First-principles data

According to vdW-DF-cx, HfSe₄Ta (#187) has a density of states within about 0.2 eV of the Fermi energy of 0.530 states/eV per atom.

At the rigid-ion Morse (force field) level, ordered Mg₀.₅Zn₀.₅O (#160) (biaxially strained by -0.75% in the (10-10) plane) shows an energy difference ΔE with respect to the unstrained lattice of 0.672 meV/atom and a ⟨σ∥⟩ (tension positive) of -1.198 GPa.

At the rev-vdW-DF2 level, ordered Ta₀.₅Nb₀.₅N (#6) ([100] axis strained uniaxially by +1%) shows a density of states within about 0.4 eV of the Fermi energy of 0.136 states/eV per atom.

According to PET-OMAD-S (machine-learned potential), AlN (#186) (in the NbN lattice) has a frequency of the lowest Γ-point optical mode (negative values denote imaginary frequencies) of 172.4 cm-1.